First-principles data

[DFT-r2SCAN] Hf_In with added H near the a-HfO2/a-In2O3 interface, a-In2O3 side of interface 1, d = 3.0 Å (remark: one site in one model; includes a wider rearrangement of the stack; not checked against measurements): energy to release H to an interstitial site 4.9 Å into amorphous In2O3, Fermi level at the VBM of amorphous In2O3 = -0.31 eV